Simulation summary

NdSe2 (P21/c); r²SCAN+rVV10; c-axis hole mass mh,c 0.096 m0; hole effective mass along b 0.20 m0; effective mass of holes in the a direction 8.5 m0
Ac2MgN2Br2 (I4/mmm); r²SCAN+rVV10; basal-plane hole effective mass 0.67 m0
1T-PtS2 (P-3m1); r²SCAN+rVV10; basal-plane hole effective mass 0.80 m0; c-axis hole mass mh,c 0.74 m0
BaLa3Cr3TiO12 (Pmmm); r²SCAN+U; effective mass of holes in the a direction 2.8 m0; hole effective mass along b 7.2 m0; c-axis hole mass mh,c 19 m0